Simulation summary

[r2SCAN molecular dynamics] initially bare Cu(110), then modified (added H: 1.4 per nm²), recoil ejection of CuH from the surface, kick along the outward normal to the group CuH as a whole with ligands that it shared with its neighbours, which has 7 Cu-Cu and 2 H-Cu bonds to the surface and whose Cu lies 0.51 Å below the highest atom, 0.72 nm² cell at 0 K, one trajectory after a recoil of 4.787 eV: magnetic moment within the CuH's atomic spheres (at 151.06 fs) = 0.00 μB, magnetic moment within the CuH's atomic spheres (at 195.06 fs) = 0.00 μB